HSE06 run on Rb3H6TeO6Cl3 (R-3c, no. 167) finished: calculated Eg = 5.25 eV
HSE06 run on Tl2ZnGeSe4 (I-42m) finished: calculated Eg = 0.91 eV